| Compound | System | Functional | Remark | S(products) − S(reactants) at 298 K and 1 bar [J/(mol K)] | ZPE contribution to the enthalpy of reaction [kJ mol⁻¹] |
|---|---|---|---|---|---|
| gas-phase protolysis RhCp(CO)2 + N2H4 → Rh(NH2NH)(CO)2 + CpH | - | ωB97X-D3(BJ) | - | 6.6 | -1.7 |
| gas-phase oxidative addition Rh(MeCp) + HCl → RhH(MeCp)Cl | - | ωB97X-D3(BJ) | - | -152.2 | 10.4 |
| the gas-phase silylation ScCl3 + SiH2Cl2 → Sc(SiHCl2)Cl2 + HCl | - | ωB97X-D3(BJ) | - | -3.6 | -6.9 |
| formation of AlCl2 and CH3Cl from AlCl3 and CH3 via gas-phase abstraction | - | ωB97X-D3(BJ) | - | 15.2 | 16.2 |
| reaction Ti(CH3)Cl3(g) + Si2H6(g) → Ti(SiH3)Cl3(g) + SiH3CH3(g) | - | ωB97X-D3(BJ) | - | 0.8 | 4.5 |
| AlCl3 + CH3CH(CH3)OH → Al(CH3CH(CH3)O)Cl2 + HCl (protonolysis, gas phase) | - | ωB97X-D3(BJ) | - | -24.2 | -10.1 |
| the gas-phase protolysis NiCp2 + N2H4 → Ni(NH2NH)Cp + CpH | - | ωB97X-D3(BJ) | - | 15.8 | 0.4 |
| gas-phase silylation TiCpCl3 + SiH4 → Ti(SiH3)CpCl2 + HCl | - | ωB97X-D3(BJ) | - | -9.7 | -2.3 |
| bimolecular gas-phase exchange ZnCl2 + AlI3 → ZnClI + AlClI2 | - | ωB97X-D3(BJ) | - | 16.5 | 0.3 |
| the gas-phase ligand exchange SiH(CH3)3 + BH3 → SiH2(CH3)2 + BH2CH3 | - | ωB97X-D3(BJ) | - | 25.6 | 2.2 |
| the gas-phase oxidative addition CuCl + SiH4 → CuH(SiH3)Cl | - | ωB97X-D3(BJ) | a species has a lower, rearranged form; a species is a high-lying triplet, not what would really form | -84.3 | -5.8 |
| gas-phase reaction Hf(CH3O)3Cp + SiF(OH)(OSiH3)2 → Hf(OSiF(OSiH3)2)(CH3O)2Cp + CH3OH | second reactant: a molecular model of a silanol beside a fluoride; surface modeled: silica | ωB97X-D3(BJ) | - | -61.2 | 4.5 |